When a C atom (in C4H10O2Sb; bonded to 2 H, O and C; C-O 1.43 Å, C-C 1.51 Å) of the adsorbed product of the step O-H* + Sb(OEt)3 → O-Sb(OEt)2* + EtOH on hydroxylated α-cristobalite SiO2(101) (single silanols, 4.9 OH/nm²) (adsorption density 0.61 nm⁻²) is calculated with HSE06 ΔSCF on r²SCAN+rVV10 geometries (remark: not checked against measurements; the product may have lower forms; less sure, as electrons probably drifted into a level that the hole pulls down), the core-level C 1s binding-energy shift (relative to C bonded to 2 H, O and C in gaseous Sb(OEt)3) is -0.31 eV.